Compound & Space group & Theory & Remark & Average distance from the Cd site to its 2 nearest neighbors [Å] \\
\hline
BaPbCdO$_{2}$Br$_{2}$ & Cm & r²SCAN & doubtful: two programs disagree under PBEsol & 2.087 \\
C$_{2}$CdN$_{2}$S$_{2}$ & P2$_{1}$/c & r²SCAN+D3(BJ) & - & 2.300 \\